DFT results

amorphous Al2O3 with 7.2×10¹⁴ OH/cm², inhibitor layer of 1-hexyne (bound by BuCCH + H* → C6H11*), 1.11 nm² supercell; r2SCAN+rVV10 (remark: this method missed its lab check on layers' densities and losses; one patch of a glass that a learned potential made; sensitive to the site; the slab has a lower form; this layer may not form); saturation coverage (until sites run out or further molecules gain over 0.6 eV less than the first): 3.6 molecules per nm²
indium gallium oxide (amorphous, 1 In per 5 Ga), O vacancy (charge +1; the missing O was bonded to 1 In and 2 Ga; nearest metals Ga at 1.8 Å, Ga at 2.0 Å, In at 2.1 Å, Ga at 3.6 Å and Ga at 3.6 Å); HSE06 on r2SCAN geometries (remark: not checked against measurements; a learned potential made the glass; this form is never the stable one in HSE06); standard deviation of the whole ESR pattern from In, Ga and H hyperfine splittings: 92.8 mT; standard deviation of the whole ESR pattern from In, Ga and H hyperfine splittings (without the nucleus that adds most): 57.5 mT; participation ratio of the spin (as a share of a cell of about 180 atoms): 0.037
an isolated pair of neutral As and Ta atoms, lowest electronic state found, positive if the Ta end is positive; scalar-relativistic r2SCAN; dipole moment (1.4 Å apart): 0.09 D; dipole moment (1.5 Å apart): 0.78 D; dipole moment (1.6 Å apart): 1.55 D; dipole moment (1.8 Å apart): 2.76 D; dipole moment (2 Å apart): 3.53 D; dipole moment (2.2 Å apart): 4.22 D
diamond cubic Si (Fd-3m), interstitial F next to interstitial O, charge +1, C1 but nearly Cs symmetry, local vibrational mode: the highest of 3, an asymmetric Si-O-Si stretch; RPBE at r2SCAN's lattice; harmonic wavenumber (64-site cell, one k-point): 962 cm-1
rutile TiO2 with 1 Ti replaced by La and 1 O by F in a supercell of 16 formula units, stress-free Cm structure, most stable atomic arrangement found, ideal rutile cell setting (a ≤ b); GGA-PBEsol (remark: not checked against measurements; the rutile cell is partly reconstructed; the rutile cell can't hold a distortion that may lower it); lattice constant a: 4.635 Å; lattice constant b: 4.645 Å; lattice constant c: 3.009 Å; volume per formula unit: 32.38 Å³; largest deviation of a cell angle from 90°: 1.7 degrees
atomic N adsorbed on Ni-terminated δ-Ni2Si(100) (axes b < a < c); r2SCAN+rVV10//rev-vdW-DF2 (remark: the same calculation in rev-vdW-DF2 missed its lab check); formation energy (against NH3(g) and H2(g)): 0.92 eV
α-cristobalite SiO2(101) with 4.9 single silanols per nm², etch step (*O)3SiF + HF(g) → (*O)2SiF2 + *OH (HF breaking the Si-O back bond), 1.63 nm² cell; transition-state theory on HSE06-D3(BJ)//r2SCAN+rVV10 (remark: r2SCAN+rVV10 missed its lab check on barriers); log10 of the rate of crossing the barrier in s⁻¹ (from the gas at 1 Torr, per free site, 25 °C): -13.8; log10 of the rate of crossing the barrier in s⁻¹ (from the gas at 1 Torr, per free site, 250 °C): -6.9; log10 of the rate of crossing the barrier in s⁻¹ (from the gas at 1 Torr, per free site, 600 °C): -3.1; log10 of the rate constant of crossing the barrier in s⁻¹ (from the adsorbed state, 25 °C): -13.7; log10 of the rate constant of crossing the barrier in s⁻¹ (from the adsorbed state, 250 °C): -2.6; log10 of the rate constant of crossing the barrier in s⁻¹ (from the adsorbed state, 600 °C): 3.3
cubic NiAl (Pm-3m, cubic), [1-10]-oriented step edge on the (110) face, unreconstructed single-layer step, vicinal (5 5 -1) surface, terrace width 14.3 Å, most stable edge termination in PBEsol at mid-range chemical potentials, lowest-coordinated atom 7-fold Al, excess of 0.5 Al atoms per period relative to bulk plus terraces; LDA on rescaled PBEsol geometries (remark: such dipoles came out smaller than the few measured ones); step dipole moment per period (positive if it lowers the work function): 0.224 D
regular Hf-O bond near the interface of orthorhombic Hf0.5Zr0.5O2(100) on amorphous SiO2, 0.2 Å into the orthorhombic Hf0.5Zr0.5O2 from interface 1, total charge 0, reaction: among the atoms of Hf-O + H2O, a step that breaks Hf-O, O-Si and O-H and forms O-H; r2SCAN+rVV10 (remark: one path at one site in one model; not checked against measurements); energy of the initial state relative to the neutral site alone and H2O in the gas: -1.24 eV; energy of the final state relative to the neutral site alone and H2O in the gas: -1.01 eV
the gas-phase oxidative addition Rh(acac) + CH4 → RhH(acac)(CH3), acac: acetylacetonate; ωB97M-V//ωB97X-D3(BJ) (remark: this method missed its lab check on transition metals' reaction enthalpies; a ground state's spin is unsure); reaction enthalpy at 298 K: -21.4 kJ/mol; Gibbs energy of reaction at 100 °C and 1 bar: 32.1 kJ/mol; Gibbs energy of reaction at 200 °C and 1 bar: 46.4 kJ/mol; Gibbs energy of reaction at 300 °C and 1 bar: 60.5 kJ/mol; Gibbs energy of reaction at 400 °C and 1 bar: 74.3 kJ/mol
4H-SiC (P63mc), Si on C's site next to interstitial C, 4H polytype, charge 0, C1 symmetry; PBEsol at r2SCAN's lattice; bond length C-C (at the defect): 1.470 Å
beta-Si3N4 (P63/m), interstitial O, charge +1, spin 1/2, about C1 symmetry, nucleus: Si with 1 O at 1.66 Å and 3 N at 1.68 to 1.70 Å, 2.73 Å from the atom with the most spin; r2SCAN on HSE06 geometries (remark: the isotropic part lacks core polarization); isotropic ²⁹Si hyperfine coupling a: -36.0 MHz; axial ²⁹Si hyperfine coupling b (A∥ = a + 2b): -4.05 MHz
polar orthorhombic (Pca21) ZrO2 with Ce on 6.25% of the cation sites, (001) film at -3% biaxial strain, one quasi-random Zr30Ce2O64 cell, uniform polarization reversal through the tetragonal structure; r2SCAN+rVV10 (remark: not checked against measurements); switching barrier: 36.5 meV per formula unit; energy of the reversed state relative to the start, with the dopants left in place: 3.0 meV per formula unit; spontaneous polarization (half the charge switched along c): 60.6 μC/cm²
trigonal YOF, W dopant on an Y site (WY); DD-RSH-CAM (remark: spin-orbit coupling matters here, and is left out; less sure for a partly filled d or f shell; the host's gap may be too wide); transition level above valence band (+3/+2): 3.84 eV; transition level below conduction band (+3/+2): 4.68 eV; transition level above valence band (+2/+1): 4.54 eV; transition level below conduction band (+2/+1): 3.98 eV; transition level above valence band (+1/-1): 6.22 eV; transition level below conduction band (+1/-1): 2.30 eV
electron-induced cleavage of a free IrH(PF3) molecule into neutral IrH, the PF3⁺ fragment ion and 2 outgoing electrons; CCSD(T)//ωB97X-D3(BJ) (remark: not checked against measurements; includes a large, rough spin-orbit shift); thermochemical threshold energy at 0 K: 13.78 eV
Ag substituting for Co at the Σ11 (113)[1-10] symmetric tilt grain boundary in fluorite CoSi2, 2.13 solute atoms per nm²; PBEsol + Landauer transport (remark: the same calculation in r2SCAN missed its lab check on pure metals' clean boundaries; may not be converged); specific resistance added to the clean boundary's: 0.47 fΩ m²; specific resistance: 2.34 fΩ m²; mean electron reflection probability: 65.5 %; Landauer conductance per area: 0.2794 ×10¹⁵ S/m²
gas-phase reaction SiMe3(OEt) → SiMe2(OEt) + Me; CCSD(T)//PBE0-D3(BJ); bond dissociation enthalpy at 298 K: 388.5 kJ/mol
wurtzite Al0.67Sc0.33N with Mg on 4.17% of the cation sites and Ti on 4.17% of the cation sites, stress-free, one quasi-random Al28Sc16Ti2Mg2N48 cell; r2SCAN+rVV10 (remark: not checked against measurements); lattice constant a: 3.286 Å; lattice constant c: 4.985 Å
Si2H6* dissociation to SiH3SiH2* + H* on F/Mo(110) with 7.1 F atoms/nm², surface cell area 1.12 nm²; RPBE//rev-vdW-DF2 (remark: the barrier may be far too high, as the path may not begin at the reactant's lowest pose; the layer rearranges into a higher form than its reference, and a lower one may exist); energy of the transition state relative to the gas-phase reactant: -0.60 eV
the gas-phase dissociative ionization e⁻ + Hf(vinyl)4 → Hf(vinyl)3⁺ + C2H3 + 2 e⁻; r2SCAN-D4//ωB97X-D3(BJ) (remark: not checked against measurements); thermochemical threshold energy at 0 K: 9.14 eV
zinc-blende Si0.5Ge0.5, N dopant on a Si site (NSi), an ordered alloy, charge 0, spin 1/2, about Td symmetry, nucleus: Ge with 4 Si at 2.40 to 2.41 Å, 7.05 Å from the atom with the most spin, mean of 12 alike; DD-PBE0 on HSE06 geometries; net spin on the atom (in its Voronoi cell): 0.002 electrons
Ruddlesden-Popper Sr3Ti2O7, (001) film at -3% biaxial strain, space group Ccce, the ideal Ruddlesden-Popper cell's axes a ≤ b, single domain at 0 K and fixed strain; r2SCAN+rVV10 with PBEsol's Born charges and ε∞ (remark: this method missed its lab check); mean static permittivity: 49.0; static permittivity normal to the film: 38.6; static permittivity along a: 54.2; static permittivity along b: 54.2; static permittivity along c: 38.6
[Cu(C2H8N2)2(H2O)2]2+ in water, octahedral, doublet, ligand bound by 4 amine N; ligand, in any protonation state: ethylenediamine; B3LYP-D4/C-PCM with no outer waters; bond length from Cu to the ligand's amine N: 2.051 Å; shortest bond length from Cu to water: 2.532 Å; longest bond length from Cu to water: 2.538 Å
monoclinic ZrO2, Cu dopant on a Zr site (CuZr), lowest formation energy configuration for each q; DD-r2SCAN (remark: the spin is unsure; not checked against measurements); transition level above valence band (-1/-2): 1.71 eV; pressure coefficient of the transition level's height above the valence band (-1/-2): 26 meV/GPa; pressure coefficient of the transition level's depth below the conduction band (-1/-2): -24 meV/GPa